Ga3Al2BN6 in P3m1
functional: DFT-LDA
hole mass (harmonic mean over directions): 0.676 m_e

ordered Sc$_{0.25}$In$_{0.5}$Al$_{0.25}$N in C2/m
functional: GGA-PBEsol
hole mass (harmonic mean over directions): 0.479 m_e
shear modulus (Hill average): 118.3 GPa
Young's modulus (Hill average): 296.6 GPa
Poisson's ratio (Hill average): 0.253
longitudinal speed of sound in a polycrystal: 7.338 km/s

ordered Cs$_{0.5}$Rb$_{0.5}$MgAs in P4mm
functional: GGA-PBEsol
hole mass (harmonic mean over directions): 0.602 m_e
shear modulus (Hill average): 15.98 GPa
Young's modulus (Hill average): 38.76 GPa
elastic constant C11: 61.26 GPa
elastic constant C12: 7.72 GPa

NaAsSe$_{2}$ in R$\bar{3}$m
functional: r²SCAN
remark: doubtful
hole mass (harmonic mean over directions): 0.820 m_e

La$_{2}$CdPbO$_{4}$Br$_{2}$ in Amm2
functional: r²SCAN
remark: doubtful
hole mass (harmonic mean over directions): 1.734 m_e

Cs2ScBiTe4 in P2/m
functional: r²SCAN
remark: doubtful
hole mass (harmonic mean over directions): 0.356 m_e

ordered CdS$_{0.25}$Se$_{0.5}$Te$_{0.25}$ in R3m
functional: r²SCAN
hole mass (harmonic mean over directions): 0.269 m_e

ordered Mg$_{0.5}$Hg$_{0.5}$S in R$\bar{3}$m
functional: N12
hole mass (harmonic mean over directions): 1.026 m_e
elastic constant C11: 56.88 GPa
elastic constant C12: 23.95 GPa
elastic constant C13: 30.68 GPa
elastic constant C33: 199.9 GPa

Li$_{2}$ScBiTe$_{4}$ in P2/m
functional: SCAN
hole mass (harmonic mean over directions): 0.239 m_e

Cd$_{2}$MgZn$_{3}$Se$_{6}$ in P1
functional: GGA-PBEsol
hole mass (harmonic mean over directions): 0.234 m_e

CaYAuTe$_{3}$ in Cmcm
functional: DFT-LDA
hole mass (harmonic mean over directions): 0.249 m_e

H$_{2}$GaCl$_{5}$ in P1
functional: r2SCAN+D3(BJ)-ATM
remark: doubtful
hole mass (harmonic mean over directions): 2.576 m_e

BaIn$_{2}$SnO$_{6}$ in R3
functional: v2-sregTM
hole mass (harmonic mean over directions): 2.445 m_e

Ba$_{4}$Po$_{3}$S in Pm$\bar{3}$m
functional: GGA-PBEsol
hole mass (harmonic mean over directions): 0.305 m_e
shear modulus (Hill average): 17.67 GPa
Young's modulus (Hill average): 44.64 GPa
elastic constant C11: 76.38 GPa
elastic constant C12: 8.89 GPa

TiSi$_{2}$C$_{3}$ in P3m1
functional: optB88-vdW
hole mass (harmonic mean over directions): 0.795 m_e

Y$_{2}$Se$_{3}$ in C2/m
functional: MGGAC
hole mass (harmonic mean over directions): 0.633 m_e

MgZrSiO5 in Cc
functional: GGA-PBEsol
remark: doubtful
hole mass (harmonic mean over directions): 4.093 m_e

ScAuO$_{2}$ in P6$_{3}$/mmc, biaxially strained by +0.5% in the (0001) plane
functional: LAK
hole mass (harmonic mean over directions): 0.645 m_e

HfSi$_{3}$C$_{4}$ in R3m
functional: OFR2
hole mass (harmonic mean over directions): 0.647 m_e

Cu2CaGeS4 in I-42m
functional: GGA-PBEsol
hole mass (harmonic mean over directions): 0.787 m_e
shear modulus (Hill average): 15.49 GPa
Young's modulus (Hill average): 43.15 GPa
elastic constant C11: 103.6 GPa
elastic constant C12: 75.53 GPa

SnHfO3 in R3m
functional: HSE
hole mass (harmonic mean over directions): 0.928 m_e
highest zone-centre vibration of the computed cell: 802.0 cm⁻¹

Pb$_{3}$HgSTe$_{3}$ in R3m
functional: HLE17
hole mass (harmonic mean over directions): 1.305 m_e

Cd2GaPN4 in Pmn21
functional: r²SCAN
hole mass (harmonic mean over directions): 1.240 m_e

Rb$_{2}$K$_{3}$NaO$_{2}$Te in Pmm2
functional: r2SCAN+D4
remark: doubtful
hole mass (harmonic mean over directions): 2.311 m_e